Calculated properties

r2SCAN meta-GGA gives Ni8CoY3 (R-3m) (remark: the magnetic order is undecided) a maximum atomic magnetic moment μ_max of 1.39 μ_B, a μ_0M_s of 0.19 T, a magnitude of the spin polarization at the Fermi level of 46 % and an energy of the lowest non-ferromagnetic order relative to the ferromagnetic state of 3 meV per magnetic atom.
r2SCAN+rVV10 gives GaInTe2I2 (P3m1) a theoretical density of 5.18 g/cm^3, an energy above the lowest-energy combination of other phases of 31 meV/atom and a cohesive energy of the solid of 2.74 eV per atom.